Calculated properties

- 3C-SiC(001) (2×1), H-covered apart from the site, reaction SiF4(g) → SiF3* + F* (dissociative adsorption) at the two atoms of one dimer (bare Si and bare Si), in-plane supercell area 1.52 nm²: r2SCAN+rVV10 (remark: this method missed its lab check on barriers) transition-state energy relative to the adsorbed state 0.11 eV, saddle-point energy relative to the separated reactants -0.21 eV, reverse barrier 2.63 eV, maximum uphill energy along the reaction pathway, from any state to any later one 0.11 eV
- GeS2 (amorphous), reaction Ge-S + H2 → Ge-H + H-S of one molecule with one Ge-S bond, at the bond site of the lowest-energy saddle point identified: rev-vdW-DF2 on r2SCAN+rVV10 geometries (remark: barely checked against measurements; a learned potential made the glass; probably about 0.2 eV too low, to judge by coupled cluster on molecules; a higher saddle may lie on the way) activation barrier ΔE‡ referenced to the molecule's most stable precursor state at the bond 0.66 eV
- Si(110), with one F on each top Si atom, etch step F2(g) → F (on the site's own Si and its neighbour Si) + F (on the site's own Si), with the surface's Si-Si parted (the first reaction of F2 near the Si-Si back bond of (*Si)(*SiF)SiF2; once the site has reacted with 1 F2), 1.25 nm² cell: rev-vdW-DF2//r2SCAN+rVV10 (remark: r2SCAN+rVV10 missed its lab check on barriers; another bond may react more easily) intrinsic activation barrier (referenced to the adsorbed reactants) 0.01 eV, relative TS energy (separated reactants = 0) -0.11 eV, reverse barrier 6.58 eV, largest energy rise from any state to a later one on the reaction profile (overall barrier) 0.01 eV
- otherwise H-saturated Si(001)(2×1) containing rebonded SB steps, reaction Br* + H* → HBr(g) (recombinative desorption) at the two atoms of the upper terrace's last dimer (Si-Br and Ge-H), in-plane supercell area 4.73 nm²: HSE06-D3(BJ)//r2SCAN+rVV10 with a CCSD(T) cluster correction (remark: r2SCAN+rVV10 missed its lab check on barriers; a lower path may exist; no saddle was found) forward reaction barrier, Ea,fwd 2.67 eV
- F-terminated Ge(100)-(2×1) (one F per dimer atom), etch step (*Ge)2(*GeF)GeF + MeOH(g) → (*Ge)2(*GeF)Ge(OCH3) + HF(g) (MeOH replacing F), A_cell = 1.28 nm²: HSE06-D3(BJ)//r2SCAN+rVV10 (remark: r2SCAN+rVV10 missed its lab check on barriers) intrinsic activation barrier (referenced to the adsorbed reactants) 0.46 eV, relative TS energy (separated reactants = 0) -0.19 eV, activation energy of the reverse reaction starting from the adsorbed products 0.42 eV, ΔE_overall (maximum of later-state minus earlier-state energy, incl. desorption) 0.60 eV
- α-cristobalite SiO2(101) with 4.9 single Si-OH groups per nm², reaction O-BMe2* + O3 → O-BMe(OOOMe)* (oxidant's insertion; following O-H* + BMe3 → O-BMe2* + CH4; the grafted B is bonded to one O of the surface), in-plane supercell area 1.63 nm²: RPBE//r2SCAN+rVV10 (remark: not checked against measurements; a barrierless path may exist; a lower path may exist; one determinant describes ozone poorly; other bonds change too) transition-state energy relative to the adsorbed state 0.13 eV, saddle-point energy relative to the separated reactants 0.32 eV, reverse barrier 2.66 eV, maximum uphill energy along the reaction pathway, from any state to any later one 0.32 eV
- β-phase Si3N4(0001) with surface group densities of 6.0 nm⁻² (NH2) and 6.0 nm⁻² (NH), reaction N-SiH2(NEt2)* + NH2 → N-SiH2(NH2)* + NEt2 (ligand's substitution by a radical; following N-H* + SiH2(NEt2)2 → N-SiH2(NEt2)* + HNEt2; the grafted Si is bonded to one NH of the surface), in-plane supercell area 1.50 nm²: RPBE//r2SCAN+rVV10 (remark: not checked against measurements) Ea from the start of the path 0.45 eV, saddle-point energy relative to the separated reactants 0.45 eV, reverse reaction barrier relative to the adsorbed product state 1.07 eV, ΔE‡_overall, largest rise from any state to a subsequent one, desorption step included 0.45 eV
- bare a-Al2O3, etch step (*Br)(*O)(*OH)2AlBr2 → the surface without it + AlBr3(g) (AlBr3 leaving; once the site has reacted with 3 HBr), at the Al that starts bonded to O at 1.86, O at 1.92, O at 1.96, Br at 2.42, Br at 2.60 and Br at 2.65 Å, whose 1.92 Å bond breaks, whose 1.86 Å bond breaks, whose 1.96 Å bond breaks, 1.11 nm² cell: RPBE//r2SCAN+rVV10 (remark: not checked against measurements; one patch of a glass that a learned potential made; the products lie above the transition state; the saddle covers only part of the step; the saddle may be that of another motion) kinetic barrier 0.40 eV, ΔE_overall (maximum of later-state minus earlier-state energy, incl. desorption) 0.94 eV
- AlN(10-10) with coadsorbed OH (one on each surface Al) and H (one on each surface N), etch step *Al + *OH + HF(g) + H2O(g) → *Al-F + H2O(g) + H2O(g) (HF turning OH into H2O, with H2O as the proton's relay), A_cell = 0.93 nm²: RPBE//r2SCAN+rVV10 (remark: not checked against measurements; the surface is metastable, as it has a lower form) intrinsic activation barrier (referenced to the adsorbed reactants) 0.58 eV, relative TS energy (separated reactants = 0) 0.07 eV, activation energy of the reverse reaction starting from the adsorbed products 0.52 eV, ΔE_overall (maximum of later-state minus earlier-state energy, incl. desorption) 0.58 eV
- a-Si2N2O (1.7 NH2 nm⁻², 3.4 OH nm⁻², 3.4 NH nm⁻²), etch step (*N)(*O)2Si(OH) + H2O(g) → (*O)2Si(OH)2 + *NH (H2O breaking the Si-N back bond), reacting Si initially has nearest neighbors O at 1.62, 1.63 and 1.63 Å and N at 1.71 Å and loses its bond to the one at 1.71 Å, 1.18 nm² cell: r2SCAN+rVV10 (remark: this method missed its lab check on barriers; a higher saddle may lie on the way; its edge-sharing tetrahedra may be unusually reactive; one patch of a glass that a learned potential made; one site of one small amorphous model; the surface is metastable, as it has a lower form) intrinsic activation barrier (referenced to the adsorbed reactants) 1.78 eV, relative TS energy (separated reactants = 0) 0.77 eV, reverse barrier 1.10 eV
- hydroxylated m-HfO2(-111), OH_t = 2.3 nm⁻² and OH_br = 2.3 nm⁻² (t = terminal, br = bridging), reaction O-H* + O-Sn(NMe2)3* → (O)2Sn(NMe2)2* + HNMe2 (later ligand exchange; following O-H* + Sn(NMe2)4 → O-Sn(NMe2)3* + HNMe2; the grafted Sn is bonded to two O of the surface), in-plane supercell area 1.31 nm²: HSE06-D3(BJ)//r2SCAN+rVV10 (remark: r2SCAN+rVV10 missed its lab check on barriers) forward reaction barrier, Ea,fwd 1.27 eV, reverse reaction barrier relative to the adsorbed product state 0.47 eV
- pristine GaAs(110), etch step SOCl2(g) → Cl (on 1 Ga) + SOCl (on 1 As) (SOCl2 breaking its S-Cl bond), A_cell = 1.35 nm²: rev-vdW-DF2//r2SCAN+rVV10 (remark: not checked against measurements; a lower path may exist) intrinsic activation barrier (referenced to the adsorbed reactants) 0.04 eV, relative TS energy (separated reactants = 0) -0.50 eV, reverse barrier 1.09 eV, largest energy rise from any state to a later one on the reaction profile (overall barrier) 0.04 eV